{"compound": "NbO2", "space_group": "I41/a", "system": "under uniaxial strain of -2.4% in the [001] direction, other dimensions fixed", "method": "DFT-r2SCAN", "average nearest-neighbor distance [Å]": 1.948, "shortest center-to-vertex distance in the O coordination polyhedron [Å]": 1.922, "d_max from O to its first coordination shell [Å]": 2.146}
{"compound": "ordered NiAs0.5Sb0.5", "space_group": "P-6m2", "system": "under uniaxial strain of +3% in the [11-20] direction, other dimensions fixed", "method": "DFT-PBEsol", "average nearest-neighbor distance [Å]": 2.468, "shortest center-to-vertex distance in the As coordination polyhedron [Å]": 2.497, "d_max from As to its first coordination shell [Å]": 2.520}
{"compound": "InNbO2", "space_group": "R-3m", "system": "at the lattice parameters of ErNbO2", "method": "DFT-PBEsol", "average nearest-neighbor distance [Å]": 2.165, "⟨d_NN⟩ (In site, 6-fold coordination) [Å]": 2.623}
{"compound": "FeClI", "system": "sheet", "method": "DFT-PBEsol", "average nearest-neighbor distance [Å]": 2.564, "geometric thickness (center to center of the outermost atoms) [Å]": 2.961, "unit-cell parameter a [Å]": 3.705, "⟨d_NN⟩ (Fe site, 6-fold coordination) [Å]": 2.609}
{"compound": "Co7Cu", "space_group": "C2/m", "system": "under uniaxial strain of +1% in the [001] direction, other dimensions fixed", "method": "DFT-PBEsol", "average nearest-neighbor distance [Å]": 2.447, "shortest center-to-vertex distance in the Cu coordination polyhedron [Å]": 2.475, "d_max from Cu to its first coordination shell [Å]": 2.506}
{"compound": "Y3Sc2GaN6", "space_group": "Cm", "system": "at the lattice parameters of Y3Sc2InN6", "method": "DFT-PBEsol", "average nearest-neighbor distance [Å]": 2.248, "⟨d_NN⟩ (Ga site, 6-fold coordination) [Å]": 2.301}
{"compound": "InAl3N3As", "space_group": "P3m1", "system": "on the lattice of InGa3N3As", "method": "DFT-PBEsol", "average nearest-neighbor distance [Å]": 2.022, "mean distance between the Al site and its first-shell neighbors [Å]": 2.003}
{"compound": "GeBiSbTe4", "system": "free-standing 2D crystal, ε_biax = +3% in plane", "method": "DFT-PBEsol", "average nearest-neighbor distance [Å]": 3.000, "geometric thickness (center to center of the outermost atoms) [Å]": 10.73, "shortest center-to-vertex distance in the Ge coordination polyhedron [Å]": 2.849, "d_max from Ge to its first coordination shell [Å]": 2.849}
{"compound": "ordered Cd0.5Zn0.5O", "space_group": "P3m1", "system": "at the lattice parameters of MgZnO2", "method": "DFT (LDA)", "average nearest-neighbor distance [Å]": 1.905, "⟨d_NN⟩ (Cd site, 4-fold coordination) [Å]": 2.049}
{"compound": "WTe2", "system": "free-standing 2D crystal", "method": "DFT-PBE", "average nearest-neighbor distance [Å]": 2.736, "geometric thickness (center to center of the outermost atoms) [Å]": 3.625, "unit-cell parameter a [Å]": 3.550, "⟨d_NN⟩ (Te site, 3-fold coordination) [Å]": 2.736}
{"compound": "Al2AsBi", "space_group": "R3m", "system": "on the lattice of Al2SbBi", "method": "DFT-PBEsol", "average nearest-neighbor distance [Å]": 2.628, "⟨d_NN⟩ (As site, 4-fold coordination) [Å]": 2.633}
{"compound": "Pb7SnS4Se4", "space_group": "Cmmm", "system": "-1.5% biaxial strain in the (100) plane, other dimensions held", "method": "DFT-PBEsol", "average nearest-neighbor distance [Å]": 2.943, "shortest center-to-vertex distance in the Pb coordination polyhedron [Å]": 2.958, "d_max from Pb to its first coordination shell [Å]": 2.995}
{"compound": "Ba2NbZrO6", "space_group": "P4/mmm", "system": "-4.5% biaxial strain in (100), no Poisson relaxation", "method": "DFT-PBEsol", "average nearest-neighbor distance [Å]": 2.144, "shortest center-to-vertex distance in the Zr coordination polyhedron [Å]": 1.974, "d_max from Zr to its first coordination shell [Å]": 2.067}
{"compound": "RuCuAl2", "space_group": "Cmme", "system": "under uniaxial strain of +2.4% in the [100] direction, other dimensions fixed", "method": "DFT-r2SCAN", "average nearest-neighbor distance [Å]": 2.551, "shortest center-to-vertex distance in the Cu coordination polyhedron [Å]": 2.556, "d_max from Cu to its first coordination shell [Å]": 2.897}
{"compound": "ordered CuGa0.5Al0.5O2", "space_group": "P-3m1", "system": "under uniaxial strain of +1% in the [11-20] direction, other dimensions fixed", "method": "DFT-PBEsol", "average nearest-neighbor distance [Å]": 1.877, "shortest center-to-vertex distance in the O coordination polyhedron [Å]": 1.850, "d_max from O to its first coordination shell [Å]": 1.983}
{"compound": "ordered NbSe1.5Te0.5", "system": "free-standing 2D crystal, ε_biax = +3% in plane", "method": "DFT-PBE", "average nearest-neighbor distance [Å]": 2.661, "geometric thickness (center to center of the outermost atoms) [Å]": 3.515, "shortest center-to-vertex distance in the Se coordination polyhedron [Å]": 2.614, "d_max from Se to its first coordination shell [Å]": 2.658}